Computed values

LaPt$_{3}$PdB (No. 162) by MS0 → density of states within about 0.4 eV of the Fermi level 0.342 states/eV per atom
BaPdP (No. 198), point defect S$_\text{P}$, 1 in 16 by r2SCAN meta-GGA → density of states within about 0.4 eV of the Fermi level 0.411 states/eV per atom
La$_{3}$TiAl$_{2}$O$_{9}$ (No. 65) by r2SCAN meta-GGA → density of states within about 0.4 eV of the Fermi level 0.188 states/eV per atom, spin polarisation near the Fermi level 58.14 %, largest spin moment on one atom 0.585 μB
TiS (No. 187), point defect Mn$_\text{Ti}$, 1 in 18 by HSE06 hybrid DFT → density of states within about 0.4 eV of the Fermi level 0.178 states/eV per atom, spin polarisation near the Fermi level 25.45 %, net spin moment of the cell 2.969 μB, largest spin moment on one atom 4.161 μB
Ba2ScZrO6 (Fm-3m), Hf substituting for Zr, 1 in 4 by r2SCAN meta-GGA → density of states within about 0.4 eV of the Fermi level 0.714 states/eV per atom
Fe$_{3}$Ir$_{3}$Co$_{8}$ (No. 65) by DFT (PBEsol) → density of states within about 0.4 eV of the Fermi level 1.300 states/eV per atom, spin polarisation near the Fermi level -19.61 %, largest spin moment on one atom 2.550 μB, energy of mixing from Ir3Co4 and Fe3Co4 in the I4/mmm structure -29.36 meV/atom
B2 TiCo by DFT-LDA → density of states within about 0.4 eV of the Fermi level 1.374 states/eV per atom, largest spin moment on one atom 0.000 μB
Ti$_{3}$Cu (No. 123), point defect Vac$_\text{Ti}$[0] (next to 12 Ti), 32-atom cell by HSE12s (remark: doubtful: the average over energy may be far from the value at the Fermi level itself, and can even change the other way) → density of states within about 0.4 eV of the Fermi level 0.849 states/eV per atom
LaYAuSi$_{3}$ (No. 69), point defect Vac$_\text{Y}$[0], 24-atom cell by r2SCAN meta-GGA → density of states within about 0.4 eV of the Fermi level 0.356 states/eV per atom
La$_{8}$Sb$_{5}$Te (No. 82), point defect Pb$_\text{Sb}$ (site 2 of 2), 1 in 10 by AM05 → density of states within about 0.4 eV of the Fermi level 0.954 states/eV per atom
ScHf4N5 (R-3m) by HSE06 hybrid DFT → density of states within about 0.4 eV of the Fermi level 0.222 states/eV per atom
ZrCu$_{4}$Al$_{8}$ (No. 12), point defect Cd$_\text{Al}$ (12-fold site), 1 in 16 by DFT (PBEsol) → density of states within about 0.4 eV of the Fermi level 0.326 states/eV per atom
Ta$_{8}$VCrC$_{8}$ (No. 83) by DFT (PBEsol) → density of states within about 0.4 eV of the Fermi level 0.379 states/eV per atom, spin polarisation near the Fermi level -5.86 %, largest spin moment on one atom 0.970 μB
Co$_{5}$Ge$_{3}$ (No. 193), point defect Al$_\text{Ge}$, 1 in 12 by HSE06 hybrid DFT (remark: doubtful: the run may have ended in a false, metastable or unconverged electronic or spin state) → density of states within about 0.4 eV of the Fermi level 0.118 states/eV per atom, spin polarisation near the Fermi level 51.63 %, net spin moment of the cell 27 μB, largest spin moment on one atom 1.924 μB
TaSn$_{3}$S$_{2}$Se$_{6}$ (No. 156), point defect Vac$_\text{S}$[0] (next to 3 Ta), 36-atom cell by r²SCAN+D3(BJ) → density of states within about 0.4 eV of the Fermi level 0.191 states/eV per atom
NiZn$_{2}$O$_{4}$ (No. 74), point defect Vac$_\text{O}$[0] (next to 2 Ni and 2 Zn), 28-atom cell by DFT (PBEsol) → density of states within about 0.4 eV of the Fermi level 0.351 states/eV per atom, spin polarisation near the Fermi level -5.39 %, net spin moment of the cell 2.508 μB, largest spin moment on one atom 0.608 μB